PtTe$_2$–1L GaS interface; r2SCAN+rVV10; work of adhesion W$_{adh}$ for rigid separation 0.221 J m⁻²; interlayer distance 3.60 Å; work function Φ of the contact 4.38 eV; vacuum-level shift ΔE$_{vac}$ upon sheet adsorption -0.0747 eV
Fm-3m Pd(100) on I4/mmm La2O2Te(101); r2SCAN+rVV10 with HSE06 band edges (remark: this method failed a lab check: a barrier's change between two metals on one substrate); Schottky barrier height for electrons 1.41 eV; Schottky barrier height for holes 1.20 eV